Calculated properties

Within rev-vdW-DF2, B–H bond scission of BH* to B* + H* over Ru(0001) (remark: not checked against measurements) is found to have a reaction energy at infinite separation of the adsorbed species of -0.09 eV.